Simulation summary

| Formula | System | Method | Remark | Result |
|---|---|---|---|---|
| NH2/NH-terminated β-Si3N4(0001) (6.0 NH2 nm⁻², 6.0 NH nm⁻²) | band of the antisymmetric Si-N stretch of N bonded to Hf and three Si (mixed with the skeletal bend at Si bonded to four N; the higher in wavenumber of 2 such; 4 modes per cell) at the reacting site after the step N-Hf(NH2)(NMe2)2* + NH3 → N-Hf(NH2)2(NMe2)* + HNMe2 (earlier: Hf(NMe2)4 binds at N-H and loses NMe2 as HNMe2, then NH3 replaces the grafted group's NMe2 with NH2, releasing HNMe2), simulation cell of 1.5 nm² | rev-vdW-DF2 | not checked against measurements; the product may have lower forms | infrared band strength per cell for out-of-plane polarisation 140 km/mol |
| glassy In2O3 | In atom (bonded to 7 O; 3.89 Å from the defect) at an O vacancy holding one H (charge -1; as H on metal; the missing O was bonded to 3 In; nearest metals In at 1.7 Å, In at 1.9 Å, In at 2.2 Å, In at 3.3 Å and In at 3.7 Å) | r2SCAN | not checked against measurements; a learned potential made the glass; the structure isn't a minimum in HSE06; it may ionize in a larger cell; metals trap two of the electrons, and in HSE06 such forms are almost never as stable as charge +1; without the cell's charged background, about 0.2 eV higher per unit of positive charge; with the core hole its sign may differ | In 1s binding energy shift without final-state effects, relative to the In average in the defect-free film 0.26 eV; initial-state In 1s core-level binding energy shift relative to the same atom in the defect-free structure 0.07 eV |